According to HSE06, carbon interstitial near the interface of nitrided SiO₂ on polar 4H-SiC surfaces (0.6 Å into the amorphous SiO2 from interface 2, the C face, (000-1), of 4H-SiC against nitrided SiO2, bonded to 1 C + 3 Si at charge +2, bonded to 1 C + 2 Si at charge -4) (remark: one site in one model; its rebonding leaves an atom further out short of a bond; the defect moves or rebonds away from this site) has a total spin magnetic moment (q = -3) of 1 μB, a nearest-neighbour distance of the C atom (C–C), q = -3 of 1.431 Å, an IAO partial charge on C (charge state -3) of -0.83 e and a Hirshfeld spin population of the most spin-polarized atom, C, charge state -3 of 0.30 μB.
According to HSE06, a vacant O site with 2 N occupying 2 adjacent O sites, near the amorphous HfO₂/amorphous In₂O₃ interface (at a depth of 1.0 Å in amorphous HfO₂ from interface 1) (remark: one site in one model; the defect moves or rebonds away from this site) has a total spin magnetic moment (q = 0) of 0.00 μB.
According to HSE06, nitrogen substituting for oxygen near the interface of amorphous HfO₂ on amorphous InGa₃Zn₂O₈ (a-InGa₃Zn₂O₈ side, 2.3 Å from interface 1, local coordination 2 Ga + 1 In) (remark: one site in one model) has a total spin magnetic moment (q = +1) of 0.00 μB, a nearest-neighbor distance of the N atom, to O, charge state +1 of 1.479 Å and an IAO partial charge on N (charge state +1) of -0.65 e.
At the HSE06 level, a near-interface oxygen vacancy in the Al₂O₃/Ga-terminated GaAs(001) stack (0.1 Å into the amorphous Al2O3 from interface 2, the lower cation-terminated (001) face of GaAs against Al2O3, at a site bonded to 1 Al + 2 Ga) (remark: one site in one model) shows a total spin magnetic moment (q = +2) of 0.00 μB and a shortest Al-Ga internuclear distance across the vacancy with the defect in charge state +2 of 3.46 Å.
At the HSE06 level, a near-interface O vacancy with incorporated H in the Si₄O₅N₂/Si(001) stack (at a depth of 4.7 Å in amorphous Si₄O₅N₂ from interface 1) (remark: one site in one model; the passivant doesn't stay bonded at the defect; the defect moves or rebonds away from this site; its rebonding leaves an atom further out short of a bond; its depth differs with its charge) shows a total spin magnetic moment (q = +2) of 1 μB, a nearest-neighbor distance of the H atom, to N, charge state +2 of 1.031 Å, an IAO partial charge on H (charge state +2) of 0.36 e and a Hirshfeld spin population of the most spin-polarized atom, Si, charge state +2 of 0.67 μB.
At the HSE06 level, interstitial H near the interface of SiO2 on Ge(001) (2.4 Å into the amorphous SiO2 from interface 2, bonded to 1 O at charge +1, bonded to 1 H at charge -1) (remark: one site in one model; the defect moves or rebonds away from this site) shows a total spin magnetic moment (q = 0) of 1 μB, a nearest-neighbour distance of the H atom (H–H), q = 0 of 0.746 Å, an IAO partial charge on H (charge state 0) of 0.00 e and a Hirshfeld spin population of the most spin-polarized atom, Ge, charge state 0 of 0.50 μB.
At the HSE06+D3(BJ) level, a near-interface V_S–Cl defect in an a-Al₂O₃/ML MoS₂ stack (1.5 Å inside the MoS₂ monolayer, measured from interface 1) (remark: one site in one model) shows a total spin magnetic moment (q = +1) of 0.00 μB, a nearest-neighbor distance of the Cl atom, to Mo, charge state +1 of 2.452 Å and an IAO partial charge on Cl (charge state +1) of -0.06 e.
According to HSE06, V_O + H near the interface of o-Hf₀.₅Zr₀.₅O₂(100) on amorphous SiO₂ (1.8 Å beyond interface 1, inside orthorhombic Hf₀.₅Zr₀.₅O₂) (remark: one site in one model) has a total spin magnetic moment (q = -1) of 0.00 μB, a nearest-neighbor distance of the H atom, to Hf, charge state -1 of 2.074 Å and an IAO partial charge on H (charge state -1) of -0.32 e.
According to HSE06, a Si vacancy near the interface of HfO2 on Si(001) (0.3 Å into the Si from interface 2, the lower (001) face of Si against HfO2, at a site bonded to 2 O + 2 Si) (remark: one site in one model) has a total spin magnetic moment (q = -2) of 0.00 μB, a shortest O–O internuclear distance across the vacancy with defect charge q = -2 of 2.73 Å and a Hirshfeld spin population of the most spin-polarized atom, Si, charge state -2 of -0.10 μB.
At the HSE06 level, an ordinary Si-Si bond with one extra S, near the interface of SiO₂ with Si(001) (at a depth of 0.2 Å in amorphous SiO₂ from interface 2) (remark: one site in one model) shows a total spin magnetic moment (q = +2) of 0.00 μB, a nearest-neighbor distance of the S atom, to Si, charge state +2 of 2.246 Å and an IAO partial charge on S (charge state +2) of -0.19 e.
At the HSE06 level, an oxygen vacancy close to the interface between amorphous SiO₂ and (010) β-Ga₂O₃ (2.4 Å into β-Ga₂O₃ from interface 1, site bonded to 4 Ga) (remark: one site in one model) shows a total spin magnetic moment (q = 0) of 0.00 μB and a shortest Ga–Ga internuclear distance across the vacancy with defect charge q = 0 of 2.69 Å.
According to HSE06, an O vacancy with added NH near the interface of amorphous HfO2 on amorphous SiO2 (1.2 Å into the amorphous HfO2 from interface 1) (remark: one site in one model; the passivant doesn't stay bonded at the defect; its depth differs with its charge) has a total spin magnetic moment (q = +6) of 0.00 μB.
According to HSE06, an N vacancy with added Cl near the interface of SiO₂ on the polar faces of GaN (1.3 Å into the GaN from its (0001) gallium-face interface with SiO₂ (interface 1)) (remark: one site in one model) has a total spin magnetic moment (q = +1) of 1 μB, a nearest-neighbor distance of the Cl atom, to Ga, charge state +1 of 2.394 Å, an IAO partial charge on Cl (charge state +1) of 0.00 e and a Hirshfeld spin population of the most spin-polarized atom, Ga, charge state +1 of 0.56 μB.
At the HSE06 level, an O vacancy near the interface of SiO2 on Si3N4 (model 2) (at a depth of 5.4 Å in amorphous SiO₂ from interface 1, 2-fold coordinated by Si) (remark: one site in one model) shows a total spin magnetic moment (q = 0) of 0.00 μB and a shortest Si–Si internuclear distance across the vacancy with defect charge q = 0 of 2.38 Å.
According to HSE06, Ga replacing Si near the interface of SiO₂ on the polar Al₀.₂₅Ga₀.₇₅N surfaces (a-SiO₂, 6.0 Å from interface 1 on metal-polar Al₀.₂₅Ga₀.₇₅N(0001), site with 4 O neighbours) (remark: one site in one model) has a total spin magnetic moment (q = +1) of 0.00 μB, a nearest-neighbor distance of the Ga atom, to O, charge state +1 of 1.734 Å and an IAO partial charge on Ga (charge state +1) of 1.31 e.
At the HSE06 level, a vacant O site with 2 N occupying 2 adjacent O sites, near the amorphous Al₂O₃/amorphous InGa₃Zn₂O₈ interface (at a depth of 0.7 Å in amorphous Al₂O₃ from interface 1) (remark: one site in one model; the defect moves or rebonds away from this site) shows a total spin magnetic moment (q = +6) of 0.00 μB.
At the HSE06 level, a vacant In site near the interface of Al₂O₃ with In-terminated InP(001) (0.2 Å from interface 1 toward the InP bulk, top cation-terminated (001) InP/Al₂O₃ boundary, bonds to 3 O + 2 P) (remark: one site in one model) shows a total spin magnetic moment (q = -3) of 0.00 μB and a shortest O–O internuclear distance across the vacancy with defect charge q = -3 of 2.93 Å.
At the HSE06 level, an As dangling bond (backed by one As, one Ga and one In) with added S near the interface of Al2O3 on As-terminated In0.5Ga0.5As(001) (0.9 Å into the In0.5Ga0.5As from interface 1, the upper As-terminated (001) face of In0.5Ga0.5As against Al2O3) (remark: one site in one model; the passivant also bonds to other atoms) shows a total spin magnetic moment (q = 0) of 1 μB, a nearest-neighbor distance of the S atom, to As, charge state 0 of 2.257 Å, an IAO partial charge on S (charge state 0) of -0.22 e and a Hirshfeld spin population of the most spin-polarized atom, As, charge state 0 of 0.59 μB.
According to HSE06, interstitial oxygen near the interface between amorphous La₂O₃ and the underlying amorphous SiO₂ (2.7 Å from interface 1 inside amorphous La₂O₃, coordinated by 2 La + 1 O in the 0 charge state and by 3 La + 1 Si in the -2 state) (remark: one site in one model) has a total spin magnetic moment (q = 0) of 0.00 μB, a nearest-neighbour distance of the O atom (O–O), q = 0 of 1.464 Å and an IAO partial charge on O (charge state 0) of -0.43 e.
According to HSE06, H_i near the Al₂SiO₅/GaN(0001) interface (2.8 Å from interface 2 into the amorphous Al₂SiO₅ layer, N-polar GaN(000-1) in contact with a-Al₂SiO₅, +1 charge state bonded to 1 O, -1 charge state bonded to 1 Al) (remark: one site in one model) has a total spin magnetic moment (q = -1) of 0.00 μB, a nearest-neighbor distance of the H atom, to Al, charge state -1 of 1.575 Å and an IAO partial charge on H (charge state -1) of -0.25 e.
At the HSE06 level, an As vacancy near the interface of pseudomorphic In₀.₅Ga₀.₅As on InP(001) (depth in In₀.₅Ga₀.₅As = 0.8 Å relative to interface 1, first-shell neighbours 1×Ga, 3×In) (remark: one site in one model) shows a total spin magnetic moment (q = -3) of 0.00 μB and a shortest Ga-In internuclear distance across the vacancy with the defect in charge state -3 of 2.79 Å.
At the HSE06 level, Cs adatom on free-standing monolayer 2H-MoS₂ (remark: a carrier spreads over the cell; such sites, shapes and spins missed their lab check) shows a total magnetic moment (spin only) in charge state 0 of 1 μB, a nearest-neighbor Cs–S distance in charge state 0 of 3.44 Å, a Cs height above the top atomic layer in charge state 0 of 2.89 Å and a Bader charge of Cs for the defect in charge state 0 of 0.91 e.
According to HSE06, interstitial O near the interface of amorphous HfO2 on amorphous InGaZnO4 (6.9 Å into the amorphous InGaZnO4 from interface 2, bonded to 1 In + 1 O + 1 Zn at charge 0, bonded to 1 Ga + 3 Zn at charge -2) (remark: one site in one model) has a total spin magnetic moment (q = 0) of 0.00 μB, a nearest-neighbour distance of the O atom (O–O), q = 0 of 1.450 Å and an IAO partial charge on O (charge state 0) of -0.54 e.
According to HSE06, an O vacancy near the interface of amorphous ZrO2 on amorphous SiO2 (0.6 Å into the amorphous ZrO2 from interface 2, at a site bonded to 1 Si + 2 Zr) (remark: one site in one model; the defect moves or rebonds away from this site) has a total spin magnetic moment (q = +2) of 0.00 μB and a shortest Si-Zr internuclear distance across the vacancy with the defect in charge state +2 of 3.42 Å.
At the HSE06 level, an N vacancy near the interface of pseudomorphic Al₀.₅Ga₀.₅N on GaN(0001) (3.5 Å into Al₀.₅Ga₀.₅N from interface 1, Ga-face GaN (0001) / Al₀.₅Ga₀.₅N, mixed 2 Al, 2 Ga coordination) (remark: one site in one model) shows a total spin magnetic moment (q = 0) of 1 μB, a shortest Al-Ga internuclear distance across the vacancy with the defect in charge state 0 of 3.02 Å and a Hirshfeld spin population of the most spin-polarized atom, Ga, charge state 0 of 0.21 μB.
According to HSE06, a Si dangling bond (backed by three Si, a centre of the Pb family) with N in place of the Si near the interface of Si(001)/Si₂N₂O interface (Si side of interface 1, d = 0.9 Å) (remark: one site in one model) has a total spin magnetic moment (q = -1) of 1 μB, a nearest-neighbor distance of the N atom, to Si, charge state -1 of 1.675 Å, an IAO partial charge on N (charge state -1) of -1.10 e and a Hirshfeld spin population of the most spin-polarized atom, Si, charge state -1 of 0.52 μB.
At the HSE06 level, aluminum substituting for hafnium near the interface of amorphous HfO₂ on amorphous InGaZn₄O₇ (at a depth of 1.0 Å in amorphous HfO₂ from interface 1, 5-fold coordinated by O) (remark: one site in one model) shows a total spin magnetic moment (q = -1) of 0.00 μB, a nearest-neighbor distance of the Al atom, to O, charge state -1 of 1.769 Å and an IAO partial charge on Al (charge state -1) of 1.16 e.
According to HSE06, substrate-free 1L 2H-WS₂ containing an intralayer Al interstitial (remark: the same atoms are lower as another defect; such sites, shapes and spins missed their lab check) has a total magnetic moment (spin only) in charge state 0 of 1 μB, a nearest-neighbor Al–S distance in charge state 0 of 2.19 Å, a Bader charge of Al for the defect in charge state 0 of 2.27 e, a total magnetic moment (spin only) in charge state -1 of 2 μB, a nearest-neighbor Al–S distance in charge state -1 of 2.20 Å and a Bader charge of Al for the defect in charge state -1 of 2.25 e.
According to HSE06, C on Se's site beside a vacancy of Se across the layer in free-standing monolayer 2H-MoSe2 (remark: such sites, shapes and spins missed their lab check) has a total magnetic moment (spin only) in charge state +1 of 1 μB, a nearest-neighbor C–Mo distance in charge state +1 of 1.91 Å, a Bader charge of C for the defect in charge state +1 of -1.24 e, a total magnetic moment (spin only) in charge state 0 of 0.0 μB, a nearest-neighbor C–Mo distance in charge state 0 of 1.95 Å and a Bader charge of C for the defect in charge state 0 of -1.21 e.
At the HSE06 level, NO_Se in free-standing monolayer 1T-PtSe₂ (remark: such sites, shapes and spins missed their lab check) shows a total magnetic moment (spin only) in charge state +1 of 0.0 μB, a total magnetic moment (spin only) in charge state 0 of 1 μB and a total magnetic moment (spin only) in charge state -1 of 0.0 μB.
At the rev-vdW-DF2 on r²SCAN+rVV10 geometries level, one Cl atom on free-standing graphene with a divacancy whose 4 rim atoms are replaced by N and O in turn (at the penetration transition state) (remark: bonds of the sheet break open) shows a total spin magnetic moment of 0.00 μB.
At the HSE06 level, an O vacancy with added N near the interface of amorphous Al2O3 on ZnO(11-20) (0.5 Å into the amorphous Al2O3 from interface 1) (remark: one site in one model) shows a total spin magnetic moment (q = 0) of 1 μB, a nearest-neighbor distance of the N atom, to Al, charge state 0 of 1.846 Å, an IAO partial charge on N (charge state 0) of -0.95 e and a Hirshfeld spin population of the most spin-polarized atom, N, charge state 0 of 0.71 μB.